Computed values

GGA-PBEsol gives monoclinic LaRuPbSi (space group P2<sub>1</sub>/m, #11) (-1% uniaxial strain along [010]) a density of states within about 0.2 eV of the Fermi level of 0.441 states/eV per atom, an energy relative to the unstrained cell of 0.807 meV/atom and a uniaxial stress, positive in tension of -1.195 GPa.

GGA-PBEsol predicts that TlLi2BiCl6 (space group R-3) has a volume of 28.2 Å³ per atom.

r2SCAN+rVV10 gives monoclinic K<sub>2</sub>NiPbO<sub>4</sub> (space group P2/m, #10) (spins ferromagnetic) a magnetic moment of 0.25 μB per atom.

PET-OMat-S (machine-learned potential) predicts that cubic Ti<sub>6</sub>CoBi (space group Pm-3, #200) (at 6 GPa) has a volume of 16.0 Å³ per atom.

DFT-LDA gives trigonal Nb<sub>4</sub>IrRhAl<sub>6</sub> (space group P-3m1, #164) a density of states within about 0.4 eV of the Fermi level of 0.560 states/eV per atom.

r²SCAN predicts that trigonal NbWCo<sub>10</sub> (space group P312, #149) has a volume of 11.6 Å³ per atom.

GGA-PBEsol predicts that cubic SmIr<sub>3</sub>B (space group Pm-3m, #221) has a reflectance at 589 nm of 48.94 %, a refractive index at 589 nm of 3.807, an extinction coefficient at 589 nm of 2.591, a refractive index at 193 nm of 1.655 and an extinction coefficient at 193 nm of 2.321.

GGA-PBEsol predicts that Cu3Au-type PtCu<sub>3</sub> (+2% biaxial strain in the (110) plane) has a density of states within about 0.2 eV of the Fermi level of 0.477 states/eV per atom, an energy relative to the unstrained cell of 8.983 meV/atom and a mean in-plane stress, positive in tension of 5.902 GPa.

optB88-vdW predicts that scheelite-type BaWO<sub>4</sub> (+4.5% shear strain between [001] and [110]) (remark: doubtful) has a hole mass (harmonic mean over directions) of 3.220 m_e.

GGA-PBEsol gives cubic YReNi<sub>4</sub> (space group F-43m, #216) a density of states within about 0.2 eV of the Fermi level of 1.250 states/eV per atom, a spin polarisation near the Fermi level of -0.75 % and a largest spin moment on one atom of 1.358 μB.

BEEF-vdW predicts that Hf2CoMg (space group F-43m) has a magnetic moment of 0.25 μB per atom.

BEEF-vdW predicts that W5Co (space group Cmmm) (-0.75% uniaxial strain along [100]) has a calculated band gap of 0.00 eV.

DFT-LDA predicts that trigonal SrRh<sub>2</sub>S<sub>6</sub> (space group P-31m, #162) has a density of states within about 0.2 eV of the Fermi level of 0.435 states/eV per atom.

DFT-LDA predicts that Ga2Al5P7 (space group R3m) (remark: doubtful: it includes the strain energy of another functional's geometry) has a formation energy of -0.55 eV per atom.

PET-OMat-S (machine-learned potential) predicts that monoclinic Co<sub>2</sub>Pd<sub>2</sub>Ni<sub>3</sub> (space group C2/m, #12) (remark: without LO-TO splitting) has a highest zone-center phonon of 251 cm⁻¹.

r²SCAN predicts that Fe3Ni5 (space group P4/mmm) (at 9 GPa) has a change in volume of -3.939 %.

WC predicts that trigonal ordered BiIn<sub>0.5</sub>Ga<sub>0.5</sub>CO (space group P3m1, #156) (on the lattice of Y2InGaC2O2) has a hole mass (harmonic mean over directions) of 0.617 m_e.

HISS gives monoclinic MnCoPd<sub>2</sub>Ni<sub>2</sub> (space group P2/m, #10) (+1.5% uniaxial strain along [010]) (remark: doubtful: it relaxed to a cell whose proportions differ from the given one's by over 8%) a magnetic moment of 1.52 μB per atom.

GGA-PBEsol predicts that CsAlS2 (space group C2/c) (-1.5% uniaxial strain along [010]) has a hole mass (harmonic mean over directions) of 1.880 m_e, an energy relative to the unstrained cell of 0.457 meV/atom and a uniaxial stress, positive in tension of -0.296 GPa.

r²SCAN predicts that tetragonal HfZrAg (space group I4mm, #107) has a bulk modulus of 115 GPa.

HSE gives tetragonal LiFeO<sub>2</sub> (space group I4<sub>1</sub>/amd, #141) (spins 90° spiral) a magnetic moment of 0.00 μB per atom.

MACE-MPA-0 (machine-learned potential) gives rhombohedral ordered Mg<sub>1.5</sub>Zn<sub>0.5</sub>VO<sub>4</sub> (space group R-3m, #166) a volume of 10.9 Å³ per atom.

v2-sregTM gives monoclinic NbWS<sub>4</sub> (space group P2/m, #10) (remark: doubtful: the result may have an error that comes from the set-up or the analysis) a reflectance at 589 nm of 22.68 %, a refractive index at 589 nm of 1.594 and an extinction coefficient at 589 nm of 1.232.

HSE06+D3 gives CO2 (space group Pa-3) (at 6 GPa) a lattice constant a of 5.130 Å, a density of 2.166 g/cm³, a mean distance to the nearest neighbour of 1.158 Å, a shortest distance from C to its first shell of neighbours of 1.158 Å, a longest distance from C to its first shell of neighbours of 1.158 Å and a change in volume of -26.24 %. In the lab, CO2 (cubic, Pa-3) at ambient pressure shows a = 5.64 Å. In the lab, CO2 (solid, Pa-3) at ambient pressure shows a density of 1.6 g/cm³ (solid CO2, low temperature).

PET-OMAD-S (machine-learned potential) gives tetragonal Pb<sub>4</sub>SbAsBr<sub>2</sub> (space group I-4m2, #119) (+4.5% biaxial strain in the (001) plane) a volume of 33.7 Å³ per atom.

GGA-PBEsol gives SrScAgTe3 (space group P21/m) a volume of 28.4 Å³ per atom.

r²SCAN gives Sr2Mn4GaSi3 (space group Amm2) (remark: doubtful: it includes the strain energy of another functional's geometry) a formation energy of -0.29 eV per atom.

SevenNet-0 (machine-learned potential) predicts that monoclinic ZnSbSe<sub>2</sub>I (space group C2/m, #12) (remark: doubtful: it relaxed to a cell whose proportions differ from the given one's by over 8%) has a shear modulus (Hill average) of 5.52 GPa, a Young's modulus (Hill average) of 14.35 GPa, a Poisson's ratio (Hill average) of 0.300, a longitudinal speed of sound in a polycrystal of 1.901 km/s, a transverse speed of sound in a polycrystal of 1.017 km/s and an elastic Debye temperature of 109.6 K.

GFN1-xTB (tight binding) gives PbGeSi4N8 (space group I-4) (+4.5% shear strain between [100] and [001]) (remark: doubtful) a hole mass (harmonic mean over directions) of 1.982 m_e.

HSE06+D3(BJ) gives monoclinic C<sub>2</sub>H<sub>6</sub>Cd (space group P2<sub>1</sub>/c, #14) (at 6 GPa) a lowest optical phonon at the zone centre (negative if imaginary) of 40.48 cm⁻¹.

r²SCAN gives cubic SrNbO<sub>3</sub> (+1.6% biaxial strain in the (111) plane, other dimensions held) a mean distance to the nearest neighbour of 2.207 Å, a shortest distance from Sr to its first shell of neighbours of 2.871 Å and a longest distance from Sr to its first shell of neighbours of 2.901 Å.

PET-OMAD-S (machine-learned potential) predicts that trigonal B<sub>4</sub>P<sub>2</sub>BiSb (space group P3m1, #156) (remark: without LO-TO splitting) has a highest zone-center phonon of 761 cm⁻¹.